Formula	Symmetry	Theory	Result
Zr2PdAu	P4/mmm	r²SCAN	CIE 1976 lightness 82; a* coordinate in CIELAB color space 5; yellowness (b*) 18; CIELAB chroma C* 19
MgSc8C5	C2/m	r²SCAN	ρλ product along the least favorable axis 124 ×10⁻¹⁶ Ω m²